According to optB88-vdW, orthorhombic LaYNi8Ge2 [Immm] (remark: doubtful: it includes the strain energy of another functional's geometry) has an enthalpy of formation of -0.49 eV per atom.
According to r2SCAN, tetragonal MgLi2SiTe4 [I-42m] (remark: without LO-TO splitting) has a highest Γ-point phonon frequency of 382 cm⁻¹.
According to HSE06, rhombohedral Ba3SrO3 [R3m] has an enthalpy of formation of -2.13 eV per atom.
At the LDA level, BaSrTiSeS3 [P21] shows a CBM effective mass of 1.88 m_e.